Within r²SCAN+rVV10 with HSE06 band edges, Pnna GeAsSe(001) on I-4 ZnGa2S4(100) is found to have a valence band step from ZnGa$_{2}$S$_{4}$ to GeAsSe of 1.72 eV and a conduction band step from ZnGa$_{2}$S$_{4}$ to GeAsSe of 0.42 eV.
a film of ZrCu$_{5}$ on InGaAs$_{2}$(001) was studied in r²SCAN, where its energy per unit interface area equals 0.29 J m-2.